Simulation summary

Formula; Space group; System; Method; Remark; Result
BaYPt2; Amm2, no. 38; -; r2SCAN; -; "crystal density 9.639 g/cm³; mean nearest-neighbor separation 2.932 Å; lattice parameter a 4.387 Å; b-axis lattice constant 3.974 Å; c-axis length 12.18 Å; Ba-site bond length averaged over the 7 nearest neighbours 3.269 Å"
HfTeH2; R3m, no. 160; -; rev-vdW-DF2; -; lowest optical-branch frequency at the BZ center (negative for an imaginary mode) 120.2 1/cm
MgCdZnSe3; Cm, no. 8; -; PBEsol; -; atomic volume 25.5 A^3/atom
Ta3Ru; Pm-3n, no. 223; -; PBEsol; -; formation energy per atom -0.26 eV atom⁻¹
VFeSb; P63/mmc; -; optB86b-vdW; -; electronic DOS in a window of about ±0.2 eV centered on the Fermi energy 1.422 states/eV per atom
Mo3Pd; Pm-3n, no. 223; on the lattice of Nb3Pd; HSE06; -; electronic DOS in a window of about ±0.2 eV centered on the Fermi energy 0.849 states/eV per atom
BaSr8As6; R-3, no. 148; -; PBEsol; -; atomic volume 32.1 A^3/atom
SrPdH2; R-3m, no. 166; -; M06-2X; -; calculated minimum vertical band gap 3.583 eV
Cs3Rb3H3Br2Cl; Cm, no. 8; -; AM05; -; formation energy per atom -1.16 eV atom⁻¹
CuAl3P2Se2; P-4m2, no. 115; -; AM05; doubtful; "average high-frequency dielectric constant 8.110; directionally averaged long-wavelength refractive index 2.848"
SnSi7; Cm, no. 8; -; evGW0@r²SCAN; -; calculated minimum vertical band gap 1.132 eV
In3Ga5P2As6; R3m, no. 160; +0.8% biaxial strain in the (0001) plane; r2SCAN; -; relative change in the (0001) interplanar spacing -0.381 %